Calculated properties

We ran r2SCAN on Ta2WFe (space group Fm-3m) and found that its unscreened plasma frequency is 3.88 eV, its root-mean-square Fermi velocity is 4.23 ×10⁵ m/s and its λ × ρ$_{0}$ is 15.4 ×10⁻¹⁶ Ω m².